Calculated properties

Crystal & Space group & Case & Method & Theoretical largest gap near E_F [eV] & Theoretical E_LUMO − E_HOMO [eV] \\
\hline
Ag₂CdGeTe₄ & I4̄2m & Ga-for-Ge substitution, 1 out of 4 & r2SCAN & 0.207 & 0.000 \\